Computed values

Q: What does r²SCAN+rVV10 give for the reaction Ru(chd)(CO)3 → Ru(chd)(CO)2* + CO (neutral ligand's displacement; chd = 1,3-cyclohexadiene) on hydroxylated α-Al2O3 substrate, (0001) face, bridging OH site density 15.3 nm⁻² (1.37 nm² surface cell) (remark: the saddle may be that of another motion)?
A: The Ru-O distance at the transition state (a bond that the reaction forms) is 2.26 Å, the Ru-C distance at the transition state (a bond that the reaction breaks) is 3.24 Å and the lower bound on the transition state's imaginary frequency is 51 cm-1.